Computed values

- Bi1 S8 Sb3 (Cm): MACE-MPA-0 (machine-learned potential) (remark: doubtful: it includes the strain energy of another functional's geometry) energy of mixing ΔE_mix (reference states: BiS2 and SbS2, both in space group C2/m) 5.137 meV per atom
- Bi1 S4 Sb1 (Cm): LDA (remark: doubtful: it includes the strain energy of another functional's geometry) energy of mixing ΔE_mix (reference states: BiS2 and SbS2, both in space group C2/m) 0.985 meV per atom